{"formula": "isolated neutral Be–W diatomic system", "case": "lowest-energy state found, with respect to the isolated atoms", "xc": "scalar-relativistic Hartree-Fock", "remark": "not checked against measurements; lacks spin-orbit coupling, which matters here", "interaction energy ΔE_int at 0.7 Å [eV]": 162.7, "interaction energy ΔE_int at 0.8 Å [eV]": 99.83, "interaction energy ΔE_int at 0.9 Å [eV]": 62.17, "interaction energy ΔE_int at 1 Å [eV]": 39.64, "interaction energy ΔE_int at 1.1 Å [eV]": 26.25, "interaction energy ΔE_int at 1.2 Å [eV]": 18.29}
{"formula": "isolated neutral Xe–Re diatomic system", "case": "lowest-energy state found, with respect to the isolated atoms", "xc": "scalar-relativistic CCSD(T)", "remark": "not checked against measurements; lacks spin-orbit coupling, which matters here", "interaction energy ΔE_int at 2 Å [eV]": 7.332, "interaction energy ΔE_int at 2.2 Å [eV]": 3.803, "interaction energy ΔE_int at 2.4 Å [eV]": 2.089, "interaction energy ΔE_int at 2.6 Å [eV]": 1.238, "interaction energy ΔE_int at 2.8 Å [eV]": 0.761, "interaction energy ΔE_int at 3 Å [eV]": 0.463}
{"formula": "an isolated pair of neutral Sc and Bi atoms", "case": "lowest electronic state found, relative to the separate atoms", "xc": "scalar-relativistic Hartree-Fock", "remark": "not checked against measurements", "interaction energy ΔE_int at 0.3 Å [eV]": 9854.6, "interaction energy ΔE_int at 0.35 Å [eV]": 6622.2, "interaction energy ΔE_int at 0.4 Å [eV]": 4557.0, "interaction energy ΔE_int at 0.45 Å [eV]": 3234.1, "interaction energy ΔE_int at 0.5 Å [eV]": 2367.5, "interaction energy ΔE_int at 0.6 Å [eV]": 1340.5}
{"formula": "isolated neutral Ar–Mo diatomic system", "case": "lowest-energy state found, with respect to the isolated atoms", "xc": "scalar-relativistic ωB97M-V", "remark": "not checked against measurements", "interaction energy ΔE_int at 3.25 Å [eV]": 0.103, "interaction energy ΔE_int at 3.5 Å [eV]": 0.064}
{"formula": "isolated neutral Li–B diatomic system", "case": "lowest-energy state found, with respect to the isolated atoms", "xc": "scalar-relativistic PBE0", "remark": "not checked against measurements", "interaction energy ΔE_int at 1.2 Å [eV]": 3.481, "interaction energy ΔE_int at 1.3 Å [eV]": 2.025, "interaction energy ΔE_int at 1.4 Å [eV]": 0.957, "interaction energy ΔE_int at 1.5 Å [eV]": 0.204, "interaction energy ΔE_int at 1.6 Å [eV]": -0.303, "interaction energy ΔE_int at 1.8 Å [eV]": -0.983}
{"formula": "an isolated pair of neutral Ne and Ru atoms", "case": "lowest electronic state found, relative to the separate atoms", "xc": "scalar-relativistic PBE0", "remark": "not checked against measurements", "interaction energy ΔE_int at 1.1 Å [eV]": 44.52, "interaction energy ΔE_int at 1.2 Å [eV]": 28.82, "interaction energy ΔE_int at 1.3 Å [eV]": 18.78, "interaction energy ΔE_int at 1.4 Å [eV]": 12.41, "interaction energy ΔE_int at 1.5 Å [eV]": 8.148, "interaction energy ΔE_int at 1.6 Å [eV]": 5.501}
{"formula": "isolated neutral Ag–Ir diatomic system", "case": "lowest-energy state found, with respect to the isolated atoms", "xc": "scalar-relativistic ωB97M-V", "remark": "not checked against measurements", "interaction energy ΔE_int at 0.9 Å [eV]": 433.8, "interaction energy ΔE_int at 1 Å [eV]": 266.9}
{"formula": "an isolated pair of neutral Br and Y atoms", "case": "lowest electronic state found, relative to the separate atoms", "xc": "scalar-relativistic CCSD(T)", "remark": "not checked against measurements", "interaction energy ΔE_int at 0.35 Å [eV]": 5848.7, "interaction energy ΔE_int at 0.4 Å [eV]": 4050.9, "interaction energy ΔE_int at 0.45 Å [eV]": 2925.9, "interaction energy ΔE_int at 0.5 Å [eV]": 2177.3, "interaction energy ΔE_int at 0.6 Å [eV]": 1161.7, "interaction energy ΔE_int at 0.7 Å [eV]": 670.5}